Simulation summary

crystal  space group  case  functional  remark  result
Bi2Ge3O9  P63/m  C substituting for Ge, 1 in 6  GW (G₀W₀@r²SCAN)  -  calculated widest band gap in the vicinity of the Fermi level 5.099 eV; calculated E_LUMO − E_HOMO 5.099 eV
Ca3RhFeO6 (calcium rhodium iron oxide)  R-3c, No. 167  neutral Fe-on-Rh antisite (FeRh), supercell size: 44 atoms  PBEsol0  -  calculated widest band gap in the vicinity of the Fermi level 3.215 eV; calculated E_LUMO − E_HOMO 3.215 eV; net spin magnetisation per cell 25 μB; largest single-site spin moment (m_max) 4.096 μB
Ba2LaTaO6 (barium lanthanum tantalum oxide)  R-3, No. 148  Re dopant on a Ta site (ReTa), on 1 of 4 sublattice sites  hybrid DFT (HSE06)  -  calculated widest band gap in the vicinity of the Fermi level 1.798 eV; net spin magnetisation per cell 2 μB; largest single-site spin moment (m_max) 1.569 μB
MoSeTe  P6_3mc, No. 186  -  rev-vdW-DF2  -  calculated widest band gap in the vicinity of the Fermi level 0.644 eV; calculated E_LUMO − E_HOMO 0.644 eV
ordered Mg0.25Cd0.75O  Cmmm, No. 65  neutral Mg vacancy (VMg), supercell size: 32 atoms  hybrid DFT (HSE06)  doubtful  calculated widest band gap in the vicinity of the Fermi level 1.391 eV; net spin magnetisation per cell 2 μB
NaSr3Be3B3O9F4  R3m, No. 160  -  DFT (r2SCAN)  -  calculated widest band gap in the vicinity of the Fermi level 5.607 eV; calculated E_LUMO − E_HOMO 5.607 eV
AgBiW2O8  C2/m  neutral O interstitial, 24-atom cell  HISS  -  calculated widest band gap in the vicinity of the Fermi level 4.336 eV; calculated E_LUMO − E_HOMO 4.336 eV
RbK2SbBr6  R3, No. 146  neutral Sb vacancy (VSb), supercell size: 40 atoms  r²SCANh  -  calculated widest band gap in the vicinity of the Fermi level 2.408 eV; calculated E_LUMO − E_HOMO 1.464 eV; net spin magnetisation per cell 3 μB; largest single-site spin moment (m_max) 0.369 μB